Calculated properties

Ba2CaAu (Amm2) by HSE06 => formation energy from the elements -0.32 eV atom⁻¹
TiTa3Nb2C6 (P3m1, No. 156) by MACE-MPA-0 (machine-learned potential) => formation energy from the elements -0.67 eV atom⁻¹